Simulation summary

Crystal  System  Method  Remark  Result
elementary step Zn(C2H5)2* → Zn(C2H5)* + C2H5* on Rh(111) at an Zn precoverage of 15.9 nm⁻²  1.01 nm² cell  rev-vdW-DF2  this method missed its lab check on clean surfaces' barriers  activation barrier relative to the adsorbed reactant 0.20 eV; E_a,app (from the gas-phase reactant) -0.26 eV
the reaction NH3* → NH2* + H* on Mo(321) precovered with 10.8 F per nm²  1.11 nm² cell  r2SCAN+rVV10//rev-vdW-DF2  the same calculation in rev-vdW-DF2 missed its lab check on clean surfaces' barriers  activation barrier relative to the adsorbed reactant 1.01 eV; E_TS − E(separately adsorbed products) 1.31 eV; transition-state destabilization relative to the clean surface, both energies referenced to the gas (positive = less stable) 0.81 eV
reaction Cu(hfac)(cod)* → Cu(hfac)* + cod* on Al-terminated θ-CuAl2(001) precovered with 15.9 Al per nm²  1.83 nm² cell, cod: 1,5-cyclooctadiene, hfac: hexafluoroacetylacetonate  RPBE//rev-vdW-DF2  the surface itself rearranges; the saddle has no imaginary mode on a rigid slab  activation barrier relative to the adsorbed reactant 0.62 eV
reaction Ir(MeCp)(cod)* → Ir(MeCp)* + cod* on Ir(211) precovered with 7.7 NH per nm²  1.82 nm² cell, cod: 1,5-cyclooctadiene  optB88-vdW//rev-vdW-DF2  the same calculation in rev-vdW-DF2 missed its lab check on clean surfaces' barriers; DFT didn't follow the whole path  activation barrier relative to the adsorbed reactant 1.46 eV; E_a,app (from the gas-phase reactant) 0.20 eV
dissociation of Al(CH3CH(CH2)CH3)2* into Al(CH3CH(CH2)CH3)* and CH3CH(CH2)CH3* on Al-terminated NiAl(100)  -  optB88-vdW//rev-vdW-DF2  the same calculation in rev-vdW-DF2 missed its lab check; the saddle has no imaginary mode on a rigid slab; the barrier may be too low, as DFT didn't follow the whole path  activation barrier relative to the adsorbed reactant 0.14 eV
the reaction Ru(dmpd)2* → Ru(dmpd)* + dmpd* on Ru(0001) precovered with 5.0 H per nm²  1.59 nm² cell, dmpd: 2,4-dimethylpentadienyl  r2SCAN+rVV10//rev-vdW-DF2  the same calculation in rev-vdW-DF2 missed its lab check on clean surfaces' barriers; the barrier may be far too high, as the path may not begin at the reactant's lowest pose; the search may have missed a lower arrangement of the layer; DFT didn't follow the whole path; the saddle is mainly another motion than the bond's breaking  activation barrier relative to the adsorbed reactant 0.96 eV
surface reaction MoO2Br2_ad → MoOBr2_ad + O_ad on Si-terminated Mo3Si(110) in the presence of 5.9 coadsorbed I per nm²  1.35 nm² cell  rev-vdW-DF2  this method missed its lab check on clean surfaces' barriers; the layer rearranges into a higher form than its reference, and a lower one may exist  activation barrier relative to the adsorbed reactant 0.40 eV; E_a,app (from the gas-phase reactant) -0.30 eV; transition-state destabilization relative to the clean surface, both energies referenced to the gas (positive = less stable) 2.31 eV
the reaction Hf(N(CH3)2)2(NH3)* → Hf(HN(CH3)2)(N(CH3)2)(NH2)* on Hf/N-terminated HfN(100)  -  r2SCAN+rVV10//rev-vdW-DF2  the same calculation in rev-vdW-DF2 missed its lab check; further bonds break past the saddle  activation barrier relative to the adsorbed reactant 0.96 eV
dissociation of adsorbed CH2CNH into adsorbed CH2CN and H on the Co/Si-terminated CoSi2(110) surface  -  r2SCAN+rVV10//rev-vdW-DF2  the same calculation in rev-vdW-DF2 missed its lab check  activation barrier relative to the adsorbed reactant 1.34 eV; E_a,app (from the gas-phase reactant) -1.34 eV
reaction RuCp2* → Ru(Cp)* + (Cp)* on Al-terminated RuAl(100) precovered with 3.1 CH3CH(CH2)CH3 per nm²  1.61 nm² cell  optB88-vdW//rev-vdW-DF2  the same calculation in rev-vdW-DF2 missed its lab check on clean surfaces' barriers; DFT didn't follow the whole path  activation barrier relative to the adsorbed reactant 2.75 eV; E_a,app (from the gas-phase reactant) 1.88 eV
AlH(CH3)2* → Al(CH3)2* + H* on Cl-precovered Al/Sc-terminated Al3Sc(111) (8.6 Cl/nm²)  1.16 nm² cell  RPBE//rev-vdW-DF2  the saddle has no imaginary mode on a rigid slab; the layer rearranges into a higher form than its reference, and a lower one may exist; the top lies below the separated reactants or products  activation barrier relative to the adsorbed reactant -0.01 eV
the reaction Zr(CH3C(CH2)CH3)CpCl2* → ZrCpCl2* + CH3C(CH2)CH3* on Al-terminated D023-ZrAl3(110)  -  RPBE//rev-vdW-DF2  a bond is so stretched that an adsorbate may be little more than its pieces  activation barrier relative to the adsorbed reactant 0.14 eV
reaction Co(tmeda)Cl2* → Co(tmeda)Cl* + Cl* on Co/Si-terminated CoSi(100) precovered with 5.1 CH3 per nm²  1.56 nm² cell, tmeda: tetramethylethylenediamine  rev-vdW-DF2  this method missed its lab check on clean surfaces' barriers; the barrier may be too high, as the path starts above the reactants' lowest state  activation barrier relative to the adsorbed reactant 0.91 eV; E_a,app (from the gas-phase reactant) -1.03 eV
reaction Al(N(CH3)2)2(dmap)* → Al(N(CH3)2)2* + dmap* on Al-terminated Ni2Al3(10-11)  dmap: 1-dimethylamino-2-propoxide  RPBE//rev-vdW-DF2  the barrier may be too low, as DFT didn't follow the whole path  activation barrier relative to the adsorbed reactant 0.43 eV; E_a,app (from the gas-phase reactant) -0.66 eV